Simulation summary

Formula & Space group & Functional & Remark & Result \\
\hline
ZrCrAu8 & P4/m & DFT (LDA) & doubtful: it includes the strain energy of another functional's geometry & E_form -0.16 eV atom⁻¹ \\
ScZn3GaO6 & R3m & hybrid DFT (HSE06) & - & conduction-band effective mass 0.34 m₀ \\